Within r²SCAN, SrFeSbO5 (C2/c) (remark: without LO-TO splitting) is found to have a highest optical phonon frequency at Γ of 807 cm^-1. trigonal Mg2MnF6 (P-31m) was studied in r²SCAN+U (remark: without LO-TO splitting), where its highest optical phonon frequency at Γ equals 474 cm^-1. Within r²SCAN+rVV10, defect chalcopyrite ZnGa2Te4 (I-4) (remark: without LO-TO splitting) is found to have a highest optical phonon frequency at Γ of 217 cm^-1. Within r²SCAN, monoclinic La3YSc4O12 (Pm) (remark: without LO-TO splitting) is found to have a highest optical phonon frequency at Γ of 668 cm^-1. KNbAs2O8 (P21/c) was studied in r²SCAN (remark: without LO-TO splitting), where its highest optical phonon frequency at Γ equals 1010 cm^-1. trigonal CsRb2Ho(PO4)2 (P-3m1) was studied in r²SCAN (remark: without LO-TO splitting), where its highest optical phonon frequency at Γ equals 1142 cm^-1. Within HSE06, trigonal YAg3Se3 (P-31m) (remark: without LO-TO splitting) is found to have a highest optical phonon frequency at Γ of 184 cm^-1. Within r²SCAN, BaBAsO5 (P3121) (remark: without LO-TO splitting) is found to have a highest optical phonon frequency at Γ of 1119 cm^-1. orthorhombic Al2VO5 (Cmcm) was studied in r²SCAN+U (remark: without LO-TO splitting), where its highest optical phonon frequency at Γ equals 912 cm^-1. orthorhombic Ba3ZnO4 (Pnma) was studied in r²SCANh (remark: without LO-TO splitting), where its highest optical phonon frequency at Γ equals 543 cm^-1. Within r²SCAN, triclinic ZrTi2O6 (P1) (remark: without LO-TO splitting) is found to have a highest optical phonon frequency at Γ of 805 cm^-1. orthorhombic Zn2TaN3 (Cmc21) was studied in r²SCAN+rVV10 (remark: without LO-TO splitting), where its highest optical phonon frequency at Γ equals 848 cm^-1. Ruddlesden–Popper Sr3Sn2O7 (Cmc21) was studied in r²SCANh (remark: without LO-TO splitting), where its highest optical phonon frequency at Γ equals 777 cm^-1. monoclinic Cd(H2PO2)2 (C2/c) was studied in r²SCAN+D4 (remark: without LO-TO splitting), where its highest optical phonon frequency at Γ equals 2452 cm^-1. monoclinic Sr5Ta2O10 (P21) was studied in r²SCANh (remark: without LO-TO splitting), where its highest optical phonon frequency at Γ equals 815 cm^-1. Within r²SCANh, tetragonal AgGaSnS4 (I-4) (remark: without LO-TO splitting) is found to have a highest optical phonon frequency at Γ of 362 cm^-1. Within r²SCAN+U, orthorhombic HfMoO4 (Cmmm) (remark: without LO-TO splitting) is found to have a highest optical phonon frequency at Γ of 792 cm^-1. Within r²SCANh, monoclinic SrAl2O4 (P21) (remark: without LO-TO splitting) is found to have a highest optical phonon frequency at Γ of 908 cm^-1. Within r²SCANh, tetragonal CdZnTe2 (I-42d) (remark: without LO-TO splitting) is found to have a highest optical phonon frequency at Γ of 176 cm^-1. CuCrO4 (Cmcm) was studied in r²SCAN+U (remark: without LO-TO splitting), where its highest optical phonon frequency at Γ equals 1026 cm^-1. trirutile CoTa2O6 was studied in r²SCAN+U (remark: without LO-TO splitting), where its highest optical phonon frequency at Γ equals 888 cm^-1. thortveitite (Sc2Si2O7) (C2/m) was studied in PBE0 (remark: without LO-TO splitting), where its highest optical phonon frequency at Γ equals 1162 cm^-1. Within r²SCAN+rVV10, monoclinic Bi4TeS5 (C2/m) (remark: without LO-TO splitting) is found to have a highest optical phonon frequency at Γ of 284 cm^-1. orthorhombic Mg2(BO3)F (Pnma) was studied in GGA-PBEsol (remark: without LO-TO splitting), where its highest optical phonon frequency at Γ equals 1407 cm^-1.